Simulation summary

Q: What does ωB97X-D3(BJ) give for gaseous IrH2(C2H4)Cp?
A: The dipole moment is 2.05 D.

Task: estimate the PBE0-D3(BJ) result for gaseous Se(iPr)2.
Answer: dipole moment 1.63 D, HOMO energy -5.92 eV, calculated HOMO-LUMO gap 5.71 eV, zero-point energy 494.2 kJ/mol, standard entropy at 298 K 408 J/(mol K) and harmonic wavenumber of the strongest infrared band 3038 cm-1

Task: estimate the PBE0-D3(BJ) result for gaseous AuMe(py) (py: pyridine).
Answer: dipole moment 6.99 D, HOMO energy -6.17 eV, calculated HOMO-LUMO gap 4.31 eV, zero-point energy 333.3 kJ/mol, standard entropy at 298 K 395 J/(mol K) and harmonic wavenumber of the strongest infrared band 3026 cm-1

Task: estimate the PBE0-D3(BJ) result for gaseous [RhCl(CO)2]2.
Answer: dipole moment 0.00 D, HOMO energy -7.52 eV, calculated HOMO-LUMO gap 5.08 eV, zero-point energy 100.3 kJ/mol, standard entropy at 298 K 508 J/(mol K) and harmonic wavenumber of the strongest infrared band 2131 cm-1